First-principles data

sodium yttrium bismuth oxide Na₂YBiO₄ (space group P2/m) by r2SCAN+D3(BJ)-ATM → volume per atom 14.2 A^3/atom
calcium tin arsenide Ca₄SnAs (space group P4/mmm) by DFT (PBEsol) → volume per atom 31.0 A^3/atom
Ge13C (space group I-4m2), +1% biaxial strain in the (001) plane by HISS → volume per atom 21.0 A^3/atom
full-Heusler LiRh₂Si by r2SCAN meta-GGA → volume per atom 11.8 A^3/atom
gallium indium arsenide GaIn₃As₄ (space group P2/m) by r2SCAN meta-GGA → volume per atom 22.3 A^3/atom
N₂SeZr₂ (space group P3̄m1) by vdW-DF2 → volume per atom 16.6 A^3/atom
BaMgAl intermetallic (space group I4/mmm), +1% uniaxial strain along [110] by HSE06 hybrid DFT → volume per atom 32.3 A^3/atom
GeS₄Sn (space group Cmmm) by SevenNet-0 (machine-learned potential) → volume per atom 23.5 A^3/atom
KRbAg2ZrTe4 (space group P2) by SG4 → volume per atom 33.0 A^3/atom
Br₄I₂Rb₂V (space group C2/m) by r2SCAN meta-GGA → volume per atom 35.5 A^3/atom
BaPt₃Ag₂ intermetallic (space group P6/mmm) by DFT (PBEsol) → volume per atom 19.6 A^3/atom
scandium titanium phosphide ScTiP₂ (space group R3̄m), at 15 GPa by HSE06 hybrid DFT → volume per atom 15.1 A^3/atom
magnesium cadmium iodide MgCdI₂ (space group P6₃/mmc) by DFT (PBEsol) (remark: doubtful: two programs disagree under PBEsol) → volume per atom 40.4 A^3/atom
potassium copper chloride KCuCl₂ (space group I4̄2d), +0.75% biaxial strain in the (001) plane by CHGNet 0.3.0 (machine-learned potential) → volume per atom 24.9 A^3/atom
barium molybdenum oxide Ba₃MoO₆ (space group C2/m), +0.75% biaxial strain in the (001) plane by HISS+SOC → volume per atom 16.7 A^3/atom
AgCaSe₄SrY (space group P2/m), -0.8% biaxial strain in the (001) plane by MACE-MPA-0 (machine-learned potential) → volume per atom 26.6 A^3/atom